Simulation summary

Formula  Space group  Case  Method  E$_{vac}$ − E$_{CBM}$ [eV]  experimental value
MoS$_{2}$  -  2D sheet  GGA-PBEsol  4.16  -
α-PbO2-type SnO$_{2}$  -  (100)-oriented surface, slab thickness = 7.1 Å  GGA-PBEsol  6.64  SnO2 (P42/mnm): electron affinity 4.8 eV
SrCuP  No. 194  (11$\bar{2}$0)-oriented surface, slab thickness = 6.2 Å  GGA-PBE  3.33  -
wurtzite AlSb  -  (11$\bar{2}$0)-oriented surface, slab thickness = 13.1 Å  HSE06@PBE  3.62  AlSb (zincblende, F-43m): electron affinity 3.64 eV (298 K)